Al4GaNP4 (Imm2) (+1% [001] uniaxial strain) was studied in GFN1-xTB (tight binding), where its energy difference ΔE with respect to the unstrained lattice equals 0.413 meV atom⁻¹ and its σ (uniaxial, tension positive) equals 0.672 GPa.
Within SCAN+rVV10, ZrS3 (P21/m) (applied [001]–[010] shear of +6.75%) is found to have an energy difference ΔE with respect to the unstrained lattice of 5.189 meV atom⁻¹ and a shearing stress of 1.181 GPa.
ordered GaTe0.25Se0.75 (P63mc) (uniaxial [1-100] strain of +1.5%, laterally clamped) was studied in LDA, where its energy difference ΔE with respect to the unstrained lattice equals 1.605 meV atom⁻¹ and its σ (uniaxial, tension positive) equals 1.329 GPa.
ordered In0.625Ga0.375As0.625Sb0.375 (R3m) ((0001) biaxial strain, ε∥ = +2.4%, ε⊥ = 0) was studied in CHGNet 0.3.0+D3(BJ) (machine-learned potential) (remark: doubtful: it relaxed to a cell whose proportions differ from the given one's by over 8%), where its energy difference ΔE with respect to the unstrained lattice equals 7.803 meV atom⁻¹ and its mean in-plane stress σ∥ (positive = tensile) equals 1.774 GPa.
Pb3Mg3SSe5 (P3m1) (applied [0001]–[1-100] shear of +3%) was studied in vdW-DF2, where its energy difference ΔE with respect to the unstrained lattice equals 1.934 meV atom⁻¹ and its shearing stress equals 0.741 GPa.
Within PET-OMat-S (machine-learned potential), InGaZnO4 (R3m) (+3% (11-20) biaxial strain) is found to have an energy difference ΔE with respect to the unstrained lattice of 15.49 meV atom⁻¹ and a mean in-plane stress σ∥ (positive = tensile) of 6.774 GPa.
Within CHGNet 0.3.0 (machine-learned potential), Sr2ZrPt3Sb4 (P-4m2) (-2.4% (001) biaxial strain) (remark: doubtful: it relaxed to a cell whose proportions differ from the given one's by over 8%) is found to have an energy difference ΔE with respect to the unstrained lattice of 8.492 meV atom⁻¹ and a mean in-plane stress σ∥ (positive = tensile) of -2.506 GPa.
InGaO3 II (applied [1-100]–[0001] shear of +2.25%) was studied in SOGGA, where its energy difference ΔE with respect to the unstrained lattice equals 1.685 meV atom⁻¹ and its shearing stress equals 2.084 GPa.
Within r²SCAN+D3(BJ), ordered BiSbSe0.5Te2.5 (Cm) (applied [100]–[010] shear of +4.5%) is found to have an energy difference ΔE with respect to the unstrained lattice of 5.735 meV atom⁻¹ and a shearing stress of 1.244 GPa.
Within PBEsol, PuTl3 (Pm-3m) ((111) biaxial strain, ε∥ = +4.5%, ε⊥ = 0) (remark: doubtful) is found to have an energy difference ΔE with respect to the unstrained lattice of 37.73 meV atom⁻¹.
CsCl-type CoSi (Pm-3m) (-1% uniaxial strain along [111]) was studied in PET-OMat-S (machine-learned potential), where its energy difference ΔE with respect to the unstrained lattice equals 0.793 meV atom⁻¹ and its σ (uniaxial, tension positive) equals -2.356 GPa.
ordered Sn0.25Si0.75O2 (C2) (+1.5% (001) biaxial strain) was studied in MACE-MPA-0+D3(BJ) (machine-learned potential), where its energy difference ΔE with respect to the unstrained lattice equals 0.742 meV atom⁻¹ and its mean in-plane stress σ∥ (positive = tensile) equals 0.522 GPa.
rock-salt TlCl (-2% (110) biaxial strain) was studied in GAM, where its energy difference ΔE with respect to the unstrained lattice equals 3.133 meV atom⁻¹ and its mean in-plane stress σ∥ (positive = tensile) equals -0.591 GPa.
rock-salt GaN (Fm-3m) (-1.5% biaxial strain in the (110) plane) was studied in r²SCAN, where its energy difference ΔE with respect to the unstrained lattice equals 7.762 meV atom⁻¹ and its mean in-plane stress σ∥ (positive = tensile) equals -9.047 GPa.
Sn5Ge10Pb (P3m1) ((0001) biaxial strain, ε∥ = +2%, ε⊥ = 0) was studied in r²SCAN (remark: doubtful), where its energy difference ΔE with respect to the unstrained lattice equals 8.146 meV atom⁻¹.
ordered Cd0.5Zn0.5Se (P3m1) (-2.4% (0001) biaxial strain) was studied in PET-OMat-S+D3(BJ) (machine-learned potential), where its energy difference ΔE with respect to the unstrained lattice equals 9.157 meV atom⁻¹ and its mean in-plane stress σ∥ (positive = tensile) equals -2.432 GPa.
Within EAM (force field), TiTaNiCu2 (P4/nmm) (-3.6% (110) biaxial strain) (remark: doubtful: it relaxed to a cell whose proportions differ from the given one's by over 8%) is found to have an energy difference ΔE with respect to the unstrained lattice of 30.93 meV atom⁻¹ and a mean in-plane stress σ∥ (positive = tensile) of -10.56 GPa.
Within PBEsol+D3(BJ), ordered Cs0.5Rb0.5H (P4/mmm) (+2.4% (110) biaxial strain) is found to have an energy difference ΔE with respect to the unstrained lattice of 3.112 meV atom⁻¹ and a mean in-plane stress σ∥ (positive = tensile) of 0.863 GPa.
L11 PtCu (-1% [11-20] uniaxial strain) was studied in EAM (force field), where its energy difference ΔE with respect to the unstrained lattice equals 0.563 meV atom⁻¹ and its σ (uniaxial, tension positive) equals -1.428 GPa.
Co3Cu3Sn2 (Pmmm) (uniaxial [010] strain of +2%, laterally clamped) was studied in MACE-MPA-0 (machine-learned potential), where its energy difference ΔE with respect to the unstrained lattice equals 2.749 meV atom⁻¹ and its σ (uniaxial, tension positive) equals 3.171 GPa.
Within PBEsol, Fe6GaGe (P4/mmm) (+1.5% (001) biaxial strain) is found to have an energy difference ΔE with respect to the unstrained lattice of 2.926 meV atom⁻¹ and a mean in-plane stress σ∥ (positive = tensile) of 2.348 GPa.
Within MACE-MPA-0 (machine-learned potential), K3TaSeTe3 (R3m) (-1% [0001] uniaxial strain) is found to have an energy difference ΔE with respect to the unstrained lattice of 0.274 meV atom⁻¹ and a σ (uniaxial, tension positive) of -0.226 GPa.
ordered Mg0.2Cd0.4Hg0.4Te (I-4m2) (+1% [001] uniaxial strain) was studied in PBEsol, where its energy difference ΔE with respect to the unstrained lattice equals 0.230 meV atom⁻¹ and its σ (uniaxial, tension positive) equals 0.224 GPa.
ordered Si0.5Ge0.125Sn0.375 (P3m1) (-1.6% (0001) biaxial strain) was studied in r²SCAN, where its energy difference ΔE with respect to the unstrained lattice equals 6.841 meV atom⁻¹ and its mean in-plane stress σ∥ (positive = tensile) equals -2.681 GPa.
Within HSE06, BC8 Si (uniaxial [001] strain of +3.6%, laterally clamped) is found to have an energy difference ΔE with respect to the unstrained lattice of 13.90 meV atom⁻¹ and a σ (uniaxial, tension positive) of 6.792 GPa.
BeAg2SnSe4 (I-42m) (-1% (001) biaxial strain) was studied in PET-MAD-S 1.6 (machine-learned potential), where its energy difference ΔE with respect to the unstrained lattice equals 1.034 meV atom⁻¹ and its mean in-plane stress σ∥ (positive = tensile) equals -0.684 GPa.
Within SevenNet-0 (machine-learned potential), MnGa4 (Im-3m) (+2% biaxial strain in the (110) plane) (remark: not the ground state) is found to have an energy difference ΔE with respect to the unstrained lattice of 5.344 meV atom⁻¹ and a mean in-plane stress σ∥ (positive = tensile) of 2.393 GPa.
Within SevenNet-0 (machine-learned potential), NbW2Mo8 (C2/m) (-1.6% (010) biaxial strain) is found to have an energy difference ΔE with respect to the unstrained lattice of 5.507 meV atom⁻¹ and a mean in-plane stress σ∥ (positive = tensile) of -3.387 GPa.
Within r²SCAN+D3(BJ)-ATM+SOC, BaF2 (P4/nmm) (-1.5% [110] uniaxial strain) is found to have an energy difference ΔE with respect to the unstrained lattice of 0.618 meV atom⁻¹ and a σ (uniaxial, tension positive) of -0.752 GPa.
ordered In0.5Ga0.5Sb (P4/mmm) (+3% [110] uniaxial strain) was studied in PBEsol (remark: doubtful: the k-mesh, or the interpolation on it, may be too coarse), where its energy difference ΔE with respect to the unstrained lattice equals 6.875 meV atom⁻¹ and its σ (uniaxial, tension positive) equals 2.689 GPa.
Within PBEsol, Na2Al2As3 (P21/c) (-2.4% (010) biaxial strain) is found to have an energy difference ΔE with respect to the unstrained lattice of 6.537 meV atom⁻¹ and a mean in-plane stress σ∥ (positive = tensile) of -1.953 GPa.
RbIBr2 (R-3m) (+2.4% [0001] uniaxial strain) was studied in MS1, where its energy difference ΔE with respect to the unstrained lattice equals 0.872 meV atom⁻¹ and its σ (uniaxial, tension positive) equals 0.201 GPa.